bare W(110) versus amorphous SiO2 with 4.1 OH per nm², initial uptake of HfCl4 after the inhibitor acetylacetone (enol) (100 Pa; a layer with a one-molecule gap in each cell wherever it stays), precursor at 10 Pa by transition-state theory on rev-vdW-DF2//r²SCAN+rVV10 (no better than guessing on published processes) (remark: this method missed its lab check on sticking probabilities; first steps on ideal surfaces, not a film's selectivity; one patch of a glass that a learned potential made; the slab has a lower form; this approach missed its lab check on selectivity; uptake on W(110) may be too high) → log10 of the uptake rate on W(110) over that on SiO2 (150 °C) 0.1, log10 of the uptake rate on W(110) over that on SiO2 (250 °C) 0.4, log10 of the uptake rate on W(110) over that on SiO2 (350 °C) 1.0